HfTi2N4 (space group Cmcm), neutral N vacancy (next to 4 Ti), 42-atom cell, from the pure elements by PET-OMat-S (machine-learned potential) => defect formation enthalpy ΔHf 2.0 eV
(110) AgNi2Si surface (space group P4/mmm, #123), 3.9 Å film by LDA (remark: doubtful: it includes the strain energy of another functional's geometry) => specific surface energy 1.8 J m⁻²